First-principles data

At the HSE level, CsNa2Sb (space group Pmmn) shows a computed minimum vertical gap between the valence and conduction bands of 1.02 eV.